Calculated properties

Ag2CdGeTe4 (I-4) (temperature: 300) was studied in DFT-PBEsol (remark: without scattering by electrons), where its lattice thermal conductivity in its best direction at 300 K by the Boltzmann equation in PBEsol equals 1.41 W/(m K), its mean lattice thermal conductivity with one isotope of each element at 300 K by the Boltzmann equation in PBEsol equals 1.40 W/(m K), its lattice thermal conductivity along a at 300 K by the Boltzmann equation in PBEsol equals 1.39 W/(m K), its lattice thermal conductivity along b at 300 K by the Boltzmann equation in PBEsol equals 1.39 W/(m K) and its lattice thermal conductivity along c at 300 K by the Boltzmann equation in PBEsol equals 1.41 W/(m K).